the reaction CoCp2* → Co(cyclo[CCHCHCHCH])(Cp)* + H* on Al/Co-terminated CoAl(110) by harmonic transition-state theory on optB88-vdW//rev-vdW-DF2 (remark: the same calculation in rev-vdW-DF2 missed its lab check on barriers) => log₁₀(k_−1/s⁻¹), reverse step, per site with θ = 1 for each reacting adsorbate, T = 300 °C -3.4, log10 of the reaction probability per incident gas molecule at 300 °C 0.0
bond scission of adsorbed CH3CH2CH3 that gives CH3CH2CH2* and H* on tungsten (110) by harmonic transition-state theory on RPBE//rev-vdW-DF2 => log₁₀(k_−1/s⁻¹), reverse step, per site with θ = 1 for each reacting adsorbate, T = 300 °C 2.4, log10 of the reaction probability per incident gas molecule at 300 °C -12.2
dissociation of adsorbed CH3C(CH3)O into adsorbed CH3CCH3 and adsorbed O on the Si-terminated (021) surface of C49-TiSi2 (indexed with a < c < b) by harmonic transition-state theory on RPBE//rev-vdW-DF2 => log₁₀(k_−1/s⁻¹), reverse step, per site with θ = 1 for each reacting adsorbate, T = 300 °C 5.7, log10 of the reaction probability per incident gas molecule at 300 °C -5.5
the reaction SiFCH3* → CH3* + SiF* on Si-terminated tetragonal WSi2(112) by harmonic transition-state theory on r2SCAN+rVV10//rev-vdW-DF2 (remark: the same calculation in rev-vdW-DF2 missed its lab check on barriers; the surface itself rearranges) => log₁₀(k_−1/s⁻¹), reverse step, per site with θ = 1 for each reacting adsorbate, T = 300 °C 0.7
elementary step SiIN(C(CH3)(NCH3))(CH3)* → SiI* + Me-amd* over Ni-terminated δ-Ni2Si(100) in the b < a < c setting, Me-amd: N,N'-dimethylacetamidinate by harmonic transition-state theory on rev-vdW-DF2 (remark: this method missed its lab check on barriers; a bond is so stretched that an adsorbate may be little more than its pieces) => log₁₀(k_−1/s⁻¹), reverse step, per site with θ = 1 for each reacting adsorbate, T = 300 °C 7.1
the reaction chain-C6* → CCCCC* + C* on Al/Sc-terminated Al3Sc(111), chain-C6: a chain of bare carbon atoms by harmonic transition-state theory on rev-vdW-DF2 (remark: this method missed its lab check on barriers; an adsorbed atom has sunk below the surface; the surface itself rearranges) => log₁₀(k_−1/s⁻¹), reverse step, per site with θ = 1 for each reacting adsorbate, T = 300 °C -3.3
reaction N2H4* + F* → NH2NH* + HF* on the Rh(111) surface by harmonic transition-state theory on r2SCAN+rVV10//rev-vdW-DF2 (remark: the same calculation in rev-vdW-DF2 missed its lab check on barriers; a lower minimum than the products' lies just after the saddle; the slab's lower magnetic state isn't used) => log₁₀(k_−1/s⁻¹), reverse step, per site with θ = 1 for each reacting adsorbate, T = 300 °C 9.5
the reaction SiH2Br2* → SiHBr2* + H* on Si-terminated NbSi2(10-12) by harmonic transition-state theory on rev-vdW-DF2 (remark: this method missed its lab check on barriers; it probably has a faster way to split) => log₁₀(k_−1/s⁻¹), reverse step, per site with θ = 1 for each reacting adsorbate, T = 300 °C 9.5, log10 of the reaction probability per incident gas molecule at 300 °C 0.0
the reaction AlHCl2* → AlCl2* + H* on Al/Ir-terminated IrAl(110) by harmonic transition-state theory on RPBE//rev-vdW-DF2 => log₁₀(k_−1/s⁻¹), reverse step, per site with θ = 1 for each reacting adsorbate, T = 300 °C 11.6, log10 of the reaction probability per incident gas molecule at 300 °C 0.0
surface decomposition of SiI3CH3* to SiI2CH3* + I* on the Si termination of TaSi2(10-12) by harmonic transition-state theory on r2SCAN+rVV10//rev-vdW-DF2 (remark: the same calculation in rev-vdW-DF2 missed its lab check on barriers; the surface itself rearranges) => log₁₀(k_−1/s⁻¹), reverse step, per site with θ = 1 for each reacting adsorbate, T = 300 °C -3.6
elementary step cyclo[CH2CH2CH2CHCH]_ads → cyclo[CH2CH2CHCHCH]_ads + H_ads at the Al-terminated Al3Ta(110) surface by harmonic transition-state theory on rev-vdW-DF2 (remark: this method missed its lab check on barriers; a lower minimum than the products' lies just after the saddle) => log₁₀(k_−1/s⁻¹), reverse step, per site with θ = 1 for each reacting adsorbate, T = 300 °C 5.3
reaction SiF3CH3* → SiF2CH3* + F* on Ru/Si-terminated CsCl-type RuSi(110) by harmonic transition-state theory on RPBE//rev-vdW-DF2 => log₁₀(k_−1/s⁻¹), reverse step, per site with θ = 1 for each reacting adsorbate, T = 300 °C 1.2, log10 of the reaction probability per incident gas molecule at 300 °C -18.4